Compound	Symmetry	Functional	DMC cohesive energy [eV per atom]	lab value
cubic Cs₂SiF₆	Fm3̄m	diffusion Monte Carlo on cohesion (with LDA's fixed nodes)	4.72	-
rhombohedral Be₂AlF₇	R3̄	diffusion Monte Carlo on cohesion (with LDA's fixed nodes)	5.34	-
Y3ScO6	Ia-3	diffusion Monte Carlo on cohesion (with LDA's fixed nodes)	7.22	-
orthorhombic RbAlSiTe₄	I222	diffusion Monte Carlo on cohesion (with LDA's fixed nodes)	3.35	-
α-BeSO₄	-	diffusion Monte Carlo on cohesion (with LDA's fixed nodes)	4.86	-
tetragonal BeF₂	I4̄2d	diffusion Monte Carlo on cohesion (with LDA's fixed nodes)	5.29	BeF2 (phase not stated): cohesive energy 1502 kJ/mol (atomization energy of the solid, per formula unit)
tetragonal Na₂BaSiO₄	I4̄2m	diffusion Monte Carlo on cohesion (with LDA's fixed nodes)	5.20	-
orthorhombic SiSCl₂	Pna2₁	diffusion Monte Carlo on cohesion (with LDA's fixed nodes)	3.74	-